First-principles data

At the r2SCAN meta-GGA level, CrPt12Sn3 [P4/mmm] shows a density of electronic states g(E) within roughly 0.4 eV on either side of the Fermi level of 0.641 states/eV per atom, a DOS spin polarization near E_F of 34.72 % and a max. atomic spin moment m_s of 3.321 μ_B.

At the DFT (PBEsol) level, arsenic replacing sulfur (next to 2 Au) in LaAuS2 [Pc] (substituted fraction x = 1/16) shows a total spin moment per cell of 1 μ_B.

At the DFT-LDA level, the (10-11) surface of Cu2Sb3 [R-3c] (11.2 Å film) shows an E_vac − E_F of 4.6 eV.

At the WC level, titanium(II) oxide [P-62m] (remark: doubtful: the average over energy may be far from the value at the Fermi level itself, and can even change the other way) shows a density of electronic states g(E) within roughly 0.4 eV on either side of the Fermi level of 0.281 states/eV per atom.

According to r2SCAN meta-GGA, the (11-20) surface of V4ZnAlC2 [P-6m2] (5.8 Å film) has a γ_surf of 2.9 J m⁻².

At the DFT (PBEsol) level, ordered PbS0.8Se0.2 [I4/m] shows a G_Hill of 32.07 GPa, a polycrystalline Young's modulus (Hill) of 81.39 GPa, an elastic stiffness constant C11 of 129.0 GPa, an elastic stiffness constant C12 of 31.70 GPa and an elastic stiffness constant C13 of 15.02 GPa.

According to DFT (PBEsol), a Fe6Ga2Al(100) slab [C2/m] (film 3.9 angstroms in thickness) (remark: doubtful: the cells may differ in a second way, such as a distortion that only some of them made, so their differences needn't come from the stated change) has a γ_surf of 2.1 J m⁻².

According to r2SCAN meta-GGA, a neutral tantalum antisite on the tungsten site in TaWMo2 [P4/mmm] (32-atom supercell, elemental reference states) has a formation enthalpy of -0.3 eV.